According to GGA-PBEsol, the band of the symmetric Si-C stretch of CH3 bonded to Si (mixed with the symmetric Si-O stretch of O bonded to two Si; one mode per cell) at the reacting site before the step O-SiMe3* + SiCl4 → O-SiCl3* + SiMe3Cl (earlier: SiMe3(NMe2) binds at O-H and loses NMe2 as HNMe2) on α-cristobalite SiO2(101) slab bearing 4.9 single silanols (≡Si-OH) per square nanometer of surface (cell covering 1.6 square nanometres) (remark: not checked against measurements; less sure, as it couples to atoms that were held) has an infrared band strength per cell for out-of-plane polarisation of 5.0 km/mol.